| Formula | Symmetry | Case | Theory | Remark | Result |
|---|---|---|---|---|---|
| TiV2RuN4 | P-3m1 | - | r2SCAN-L | - | atomic volume 9 Å³ per atom |
| orthorhombic TaNbV | Imma | - | HSE06 | - | ΔE$_f$ 0.0 eV atom⁻¹ |
| Lu2RhNi | P4/mmm | - | LDA | - | mean magnitude of the group velocity on the Fermi surface 5.411 10⁵ m/s |
| Pb5S2Se2Te | R3m | - | HISS | doubtful | conduction-band effective mass 0.16 m_0 |
| orthorhombic La$_2$Pt$_2$Hg | Immm | lattice fixed to that of La$_2$Pt$_2$Zn | HSE06 | - | density of electronic states g(E) within roughly 0.2 eV on either side of the Fermi level 0.459 states/eV per atom |
| orthorhombic SnSiO$_4$ | P222$_1$ | - | vdW-DF3-opt1 | - | conduction-band effective mass 0.62 m_0 |
| trigonal GaAlSb$_2$ | P3m1 | - | PBE0@PBE | - | calculated band gap 1.4 eV |
| Ba3P2O2Se6 | P-3m1 | +1.5% biaxial strain in the (0001) plane, other dimensions held | DD-RSH-CAM+SOC | - | calculated band gap 2.7 eV |